First-principles data

We ran rev-vdW-DF2 on decomposition of adsorbed CH₂C(C)CH to adsorbed CH₂CC and adsorbed CH on Ru(0001) with 3.9 preadsorbed O atoms per nm² (1.02 nm² cell) (remark: not checked against measurements) and found that its reaction energy (each species adsorbed separately) is -0.27 eV.
When the reaction CH2CHCHCCH2* → CH2CCHCCH2* + H* on Mo(111) is calculated with r2SCAN+rVV10//rev-vdW-DF2 (remark: not checked against measurements), the reaction energy (each species adsorbed separately) is -0.24 eV.